1. model Mo native-oxide surface (amorphous MoO3, 4.1 OH sites/nm²) with respect to amorphous SiO2 (4.1 OH sites/nm²), initial uptake of tricarbonyl(trimethylenemethane)ruthenium after the inhibitor trimethoxy(propyl)silane (100 Pa; a layer with a one-molecule gap in each cell wherever it stays), precursor at 10 Pa: transition-state theory on HSE06-D3(BJ)//r²SCAN+rVV10 (no better than guessing on published processes) (remark: r2SCAN+rVV10 missed its lab check on sticking probabilities; first steps on ideal surfaces, not a film's selectivity; one patch of a glass that a learned potential made; the limits are for a further step that takes 1 s or no time; the reference surface relaxed to a lower form; the slab has a lower form; this approach missed its lab check on selectivity; uptake on oxidised Mo is rough) lower bound on log10 of the oxidized Mo:SiO2 uptake-rate ratio at 250 °C 1.4, lower bound on log10 of the oxidized Mo:SiO2 uptake-rate ratio at 350 °C -0.6, log10 of the oxidized-Mo/SiO2 uptake rate ratio, upper limit, at 250 °C 3.7, log10 of the oxidized-Mo/SiO2 uptake rate ratio, upper limit, at 350 °C 6.1